First-principles data

compound  system  functional  length of the shortest indium–phosphorus bond [angstrom]  largest bonded In–P distance [angstrom]  In(surface)-N(adsorbate) bond distance [angstrom]
bare InP(110)  surface In atom (bonded to 3 P, and to N of the adsorbate; 0.3 Å below the adsorbate-free surface's top heavy atom) beside intact adsorbed SiMe2(NMe2)2, coverage 0.68 per nm²  r²SCAN+rVV10  2.53  2.61  2.38